Computed values

Ag at infinite dilution in rhombohedral CaIr3Si7 in R-3c was studied in DFT-r2SCAN (remark: it replaces Ir; with a chemical potential of -2.0 eV for the replaced atom), where its dissolution energy from the elemental solute equals 0.86 eV.
Within DFT-r2SCAN, Sb at infinite dilution in θ-copper dialuminide (remark: it replaces Al; with a chemical potential of 0.0 eV for the replaced atom) is found to have a dissolution energy from the elemental solute of 0.92 eV.
Mn at infinite dilution in lautite (CuAsS) was studied in DFT-r2SCAN (remark: it replaces Cu; with a chemical potential of -0.17 eV for the replaced atom), where its dissolution energy from the elemental solute equals -0.29 eV.
Al at infinite dilution in tetragonal TiVN2 in P4/mmm was studied in DFT-r2SCAN (remark: it replaces V; with a chemical potential of -1.68 eV for the replaced atom), where its dissolution energy from the elemental solute equals -1.64 eV.
A dilute Co solute in delta-TaN in Fm-3m was studied in DFT-r2SCAN (remark: it replaces Ta; with a chemical potential of -0.6 eV for the replaced atom), where its dissolution energy from the elemental solute equals 0.19 eV.
Within DFT-r2SCAN, As at infinite dilution in orthorhombic tungsten semicarbide (remark: it replaces W; with a chemical potential of 0.0 eV for the replaced atom) is found to have a dissolution energy from the elemental solute of 3.75 eV.
Within DFT-r2SCAN, a dilute As solute in SmIr2Si2 in I4/mmm (remark: it replaces Si; with a chemical potential of -1.43 eV for the replaced atom) is found to have a dissolution energy from the elemental solute of -0.47 eV.
Within DFT-r2SCAN, Rh at infinite dilution in orthorhombic TiCuGe in Pnma (remark: it replaces Cu; with a chemical potential of -0.05 eV for the replaced atom) is found to have a dissolution energy from the elemental solute of -1.19 eV.
A dilute Cu solute in CaMnBi2 in P4/nmm was studied in r2SCAN+rVV10 (remark: it replaces Mn; with a chemical potential of -0.15 eV for the replaced atom), where its dissolution energy from the elemental solute equals 0.41 eV.
Sc at infinite dilution in orthorhombic VNiP in Pnma was studied in DFT-r2SCAN (remark: it replaces V; with a chemical potential of -1.41 eV for the replaced atom), where its dissolution energy from the elemental solute equals -2.30 eV.
Dilute O_N in cubic niobium mononitride in Fm-3m was studied in DFT-r2SCAN (remark: with a chemical potential of -1.78 eV for the replaced atom), where its dissolution energy from the elemental solute equals -3.33 eV.
A dilute Fe solute in beta1-Cu3Al in Fm-3m was studied in DFT-r2SCAN (remark: it replaces Cu; with a chemical potential of -0.06 eV for the replaced atom), where its dissolution energy from the elemental solute equals 0.51 eV.
Within DFT-r2SCAN, dilute B_Si in orthorhombic LaMnSi2 in Cmcm (remark: with a chemical potential of -0.33 eV for the replaced atom) is found to have a dissolution energy from the elemental solute of 0.50 eV.
Al at infinite dilution in tetragonal V5S4 in I4/m was studied in DFT-r2SCAN (remark: it replaces S; with a chemical potential of -2.64 eV for the replaced atom), where its dissolution energy from the elemental solute equals 0.66 eV.
Within DFT-r2SCAN, Sr at infinite dilution in hexagonal Zr5Pb3S in P6_3/mcm (remark: it replaces Zr; with a chemical potential of -0.8 eV for the replaced atom) is found to have a dissolution energy from the elemental solute of -0.44 eV.
Within DFT-r2SCAN, Al at infinite dilution in beta-tungsten (remark: it replaces W) is found to have a dissolution energy from the elemental solute of 0.05 eV, a ΔV on adding the solute of -2.6 Å³ per solute atom and a vacancy–solute binding energy at the most strongly binding neighbor site of 0.14 eV.
A dilute Se solute in 1T-TiTe2 in P-3m1 was studied in r2SCAN+rVV10 (remark: it replaces Te; with a chemical potential of -0.6 eV for the replaced atom), where its dissolution energy from the elemental solute equals -1.27 eV.
Dilute O_C in trigonal dimolybdenum carbide in P-31m was studied in DFT-r2SCAN (remark: with a chemical potential of -0.34 eV for the replaced atom), where its dissolution energy from the elemental solute equals -1.46 eV.
A dilute W solute in TiAl3 in I4/mmm was studied in DFT-r2SCAN (remark: it replaces Ti; with a chemical potential of -1.75 eV for the replaced atom), where its dissolution energy from the elemental solute equals -0.90 eV.
Within DFT-r2SCAN, a dilute Ta solute in Cu3Sn in P63/mmc (remark: it replaces Cu; with a chemical potential of 0.0 eV for the replaced atom) is found to have a dissolution energy from the elemental solute of 1.12 eV.
Fe at infinite dilution in tetragonal Co4Pt5 in I4/mmm was studied in DFT-r2SCAN (remark: it replaces Co; with a chemical potential of -0.1 eV for the replaced atom), where its dissolution energy from the elemental solute equals -0.64 eV.
Within DFT-r2SCAN, Ga at infinite dilution in B20 chromium monosilicide (remark: it replaces Si; with a chemical potential of -0.33 eV for the replaced atom) is found to have a dissolution energy from the elemental solute of 0.35 eV.
Cu at infinite dilution in tetragonal ZrIn3 in I4/mmm was studied in DFT-r2SCAN (remark: it replaces In; with a chemical potential of -0.13 eV for the replaced atom), where its dissolution energy from the elemental solute equals 0.78 eV.
A dilute Cu solute in NiZnSb in F-43m was studied in DFT-r2SCAN (remark: it replaces Ni; with a chemical potential of -0.53 eV for the replaced atom), where its dissolution energy from the elemental solute equals -0.01 eV.